compound & space group & system & functional & remark & result \\
\hline
L10 NiFe & #123 & (110) face, film thickness 8.9 Å & PBE & - & avg. NN distance rNN 2.480 Å; extent of the slab's atomic coordinates along the surface normal 7.074 Å; shortest interatomic distance 2.464 Å \\
monoclinic Sn2ZnO3 & #11 & ultrathin sheet, 1L nanosheet & r2SCAN+D3(BJ) & doubtful: it relaxed to a cell whose proportions differ from the given one's by over 8% & E_vac − E_VBM 5.50 eV \\
tetragonal ordered Sc0.75In0.25N & #123 & (110) face, film thickness 4.6 Å & LDA & - & E_vac − E_CBM 3.06 eV \\
hexagonal germanium(IV) oxide & - & (0001) face, film thickness 5.8 Å & optB86b-vdW & - & E_vac − E_VBM 8.29 eV \\